DFT results

[transition-state theory on rev-vdW-DF2//r²SCAN+rVV10 (no better than guessing on published processes)] clean TiN(100) vs. a-SiO₂ with 4.1 OH/nm², initial uptake of RuO4 after the inhibitor ethanethiol (100 Pa; a full layer wherever it stays), precursor at 10 Pa (remark: this method missed its lab check on sticking probabilities; first steps on ideal surfaces, not a film's selectivity; one patch of a glass that a learned potential made; the limits are for a further step that takes 1 s or no time; the slab has a lower form; this approach missed its lab check on selectivity; uptake on TiN(100) is rough): lower limit of log10 of the uptake rate on TiN(100) over that on SiO₂ at 150 °C = 12.2, lower limit of log10 of the uptake rate on TiN(100) over that on SiO₂ at 250 °C = 10.7, lower limit of log10 of the uptake rate on TiN(100) over that on SiO₂ at 350 °C = 9.6, upper limit of lg(R_TiN(100)/R_SiO₂) at T = 150 °C = 24.7, upper limit of lg(R_TiN(100)/R_SiO₂) at T = 250 °C = 23.1, upper limit of lg(R_TiN(100)/R_SiO₂) at T = 350 °C = 21.9